Simulation summary

| Formula | Space group | System | Theory | Remark | Phonon frequency at 50% cumulative lattice thermal conductivity [THz] | Mean free path below which phonons carry 50% of the heat [nm] |
|---|---|---|---|---|---|---|
| cubic BAs | F-43m | C on B's site, neutral, 1 unpaired electron, 1e20 defects/cm³, 300 K, relaxation-time approximation | PBEsol (partly with r2SCAN force constants) + T-matrix and Boltzmann transport | the same calculation in r2SCAN missed its lab check; leaves out scattering by the defect's spin or reorientation; rough, as its electronic state depends on the k-points; sensitive to a small gap between the defect's levels | 4.0 | 230 |
| alpha-Ga2O3 | R-3c | Sb on Ga's site, charge +2, no free-carrier scattering, 1e20 defects/cm³, 300 K, relaxation-time approximation | PBEsol (partly with r2SCAN force constants) + T-matrix and Boltzmann transport | the same calculation in r2SCAN missed its lab check on dopants that give free carriers; the defect's scattering is probably a little low | 2.4 | 65 |
| α-aluminum oxide | No. 167 | substitutional As impurity at the Al site (As_Al), charge state 0, defect concentration 1×10²⁰ cm⁻³, T = 300 K, within the RTA | HSE06 (partly with r2SCAN force constants) + T-matrix and Boltzmann transport | the same calculation in r2SCAN missed its lab check | 3.9 | 48 |
| zinc-blende boron nitride | - | substitutional C impurity at the N site (C_N), defect charge -1, conc. 1E20 cm-3, temp. 300 K, relaxation-time approx., w/o free-carrier scattering | r2SCAN + T-matrix and Boltzmann transport | this method missed its lab check on dopants that give free carriers; the defect's scattering is probably a little low | 11 | 280 |
| carbon | No. 227 | substitutional Te impurity (Te_C), defect charge +2, conc. 1E20 cm-3, temp. 300 K, relaxation-time approx., w/o free-carrier scattering | r2SCAN + T-matrix and Boltzmann transport | this method missed its lab check on dopants that give free carriers | 13 | 110 |
| 3C-SiC | F-43m | Se on C's site, charge +1, 1 unpaired electron, no free-carrier scattering, 1e20 defects/cm³, 300 K, relaxation-time approximation | HSE06 (partly with r2SCAN force constants) + T-matrix and Boltzmann transport | the same calculation in r2SCAN missed its lab check on dopants that give free carriers; the defect's scattering is probably a little low; leaves out scattering by the defect's spin or reorientation; may not be converged in the phonon mesh | 2.1 | 2100 |
| wurtzite beryllia | No. 186 | H at an interstitial site (H_i), defect charge +1, conc. 1E20 cm-3, temp. 300 K, relaxation-time approx., w/o free-carrier scattering | HSE06 (partly with r2SCAN force constants) + T-matrix and Boltzmann transport | the same calculation in r2SCAN missed its lab check on dopants that give free carriers; the defect's scattering is probably a little low; rough, as an atom is too loosely held to be harmonic | 9.8 | 47 |
| diamond cubic silicon | - | F at an interstitial site (F_i), defect charge -1, conc. 1E20 cm-3, temp. 300 K, relaxation-time approx., w/o free-carrier scattering | r2SCAN + T-matrix and Boltzmann transport | this method missed its lab check on dopants that give free carriers | 1.7 | 1500 |
| zinc-blende BP | F-43m | vacancy on B's site, charge -3, no free-carrier scattering, 1e20 defects/cm³, 300 K, relaxation-time approximation | r2SCAN + T-matrix and Boltzmann transport | this method missed its lab check on dopants that give free carriers; a lower structure may have been missed; this charge state may not be the stable one | 3.2 | 720 |
| zinc-blende aluminium phosphide | No. 216 | vacancy on the P sublattice, defect charge +1, conc. 1E20 cm-3, temp. 300 K, relaxation-time approx., w/o free-carrier scattering | HSE06 (partly with r2SCAN force constants) + T-matrix and Boltzmann transport | the same calculation in r2SCAN missed its lab check on dopants that give free carriers; the defect's scattering is probably a little low; a lower structure may have been missed; this charge state may not be the stable one; rough, as an atom is too loosely held to be harmonic | 3.3 | 39 |
| B1 magnesia | - | substitutional Mn impurity at the Mg site (Mn_Mg), defect density 1e20 cm-3, +2 charge state, 3 unpaired spins, 300 K, BTE-RTA, electron-phonon scattering not included | HSE06 (partly with r2SCAN force constants) + T-matrix and Boltzmann transport | the same calculation in r2SCAN missed its lab check on dopants that give free carriers; the defect's scattering is probably a little low; leaves out scattering by the defect's spin or reorientation | 5.6 | 38 |
| zinc-blende InAs | F-43m | B on In's site, neutral, 1e20 defects/cm³, 300 K, relaxation-time approximation | PBEsol (partly with r2SCAN force constants) + T-matrix and Boltzmann transport | the same calculation in r2SCAN missed its lab check; the host's gap nearly or wholly closes in this functional | 0.86 | 360 |
| rutile SnO2 | P42/mnm | Nb on Sn's site, charge +1, no free-carrier scattering, 1e20 defects/cm³, 300 K, relaxation-time approximation | r2SCAN + T-matrix and Boltzmann transport | this method missed its lab check on dopants that give free carriers; the defect's scattering is probably a little low; the change in the bonds probably reaches beyond the atoms calculated | 2.9 | 78 |
| zinc-blende Ge0.5Si0.5 | No. 216 | Mg at an interstitial site (Mg_i), ordered model, q = +2, n_def = 1×10²⁰ cm⁻³, T = 300 K, BTE-RTA without phonon-carrier scattering | r2SCAN + T-matrix and Boltzmann transport | this method missed its lab check on dopants that give free carriers; the real, disordered material conducts heat much less well | 1.8 | 1000 |
| wurtzite AlN | P63mc | interstitial O, charge +1, 1 unpaired electron, no free-carrier scattering, 1e20 defects/cm³, 300 K, relaxation-time approximation | HSE06 (partly with r2SCAN force constants) + T-matrix and Boltzmann transport | the same calculation in r2SCAN missed its lab check on dopants that give free carriers; the defect's scattering is probably a little low; leaves out scattering by the defect's spin or reorientation | 3.4 | 590 |
| zinc-blende indium(III) phosphide | No. 216 | substitutional C impurity at the In site (C_In), defect charge +1, conc. 1E20 cm-3, temp. 300 K, relaxation-time approx., w/o free-carrier scattering | r2SCAN + T-matrix and Boltzmann transport | this method missed its lab check on dopants that give free carriers; the defect's scattering is probably a little low | 1.1 | 510 |